Calculated properties

Formula	Symmetry	System	Functional	Remark	Result	lab value
Ba4SnF10	I4/m	(101) surface, 10.3 Å film	DFT (PBEsol)	-	surface energy per unit area 0.52 J m⁻²	-
NiAuTe4	P2/m	-	r2SCAN meta-GGA	-	lattice constant a 5.344 angstrom; cell length b 3.999 angstrom; c lattice constant 7.375 angstrom; D_calc 8.070 g/cc; mean nearest-neighbor separation 2.630 angstrom; mean nearest-neighbour (NN) distance of gold for a coordination number of 6 2.880 angstrom	-
D022 tantalum trialuminide	-	Pb_Ta, substituted fraction x = 1/9	DFT-LDA	doubtful: it includes the strain energy of another functional's geometry	substitution energy E_sub 4.39 eV	-
Hf2NiSi3	Fmmm	Ge_Si (site 1 of 2), substituted fraction x = 1/18	DFT (PBEsol)	-	substitution energy E_sub 0.64 eV	-
Sc4IrCo2	R-3m	Zn_Co, substituted fraction x = 1/8	rVV10	-	density of electronic states g(E) within roughly 0.4 eV on either side of the Fermi level 0.598 states/eV per atom	-
rocksalt zinc oxide	-	neutral V_Zn, 32-atom host supercell	mBJ	-	net spin magnetisation per cell 2 Bohr magnetons; max. atomic spin moment ms 0.174 Bohr magnetons	-
LuInO3	Pnma	(001)-oriented surface, 10.8 Å thick film	vdW-DF2	-	VBM depth below vacuum 6.32 eV	-
Ag3InTiSe4	P-43m	-	HSE06 hybrid DFT	-	lattice constant a 6.394 angstrom; D_calc 5.095 g/cc; mean nearest-neighbor separation 2.582 angstrom; mean nearest-neighbour (NN) distance of silver for a coordination number of 4 2.673 angstrom	-
IrAg2Zn5	C2/m	neutral V_Ag, 32-atom supercell, elemental reference states	HSE06 hybrid DFT	doubtful: it includes the strain energy of another functional's geometry	energy of formation 0.51 eV	-
PbRu2O6	P-31m	neutral Kr interstitial, 27-atom cell	r2SCAN+rVV10	-	theoretical E_LUMO − E_HOMO 0.000 eV	-
Zr2PdAl	P4/mmm	Ta substituting for Zr, 1 in 16	optB88-vdW	-	density of electronic states g(E) within roughly 0.4 eV on either side of the Fermi level 0.746 states/eV per atom	-
Mg3La3PdIn2	P-62m	(10-10) surface, 13.2 Å film	BEEF-vdW	-	work function φ 3.18 eV	-
Be2SSe	P-4m2	As_S, 6.25% As doping	r2SCAN meta-GGA	-	lattice constant a 3.563 angstrom; c lattice constant 5.001 angstrom; average nearest-neighbor distance at the 4-coordinate dopant site 2.242 angstrom; relative change in volume per atom 0.640 %	-
Zr2NiZn3	P63/mmc	(10-10)-oriented surface, 13.2 Å thick film	HISS	-	density of electronic states g(E) within roughly 0.2 eV on either side of the Fermi level 0.599 states/eV per atom	-
ferroelectric orthorhombic zirconia	-	(110)-oriented surface, 7.3 Å thick film	HSEsol	-	theoretical band gap Eg 5.18 eV	bulk ZrO2 (phase not stated): band gap = 5.6 eV
HCuOF	P21/c	-	r2SCAN meta-GGA	-	max. atomic spin moment ms 0.719 Bohr magnetons	-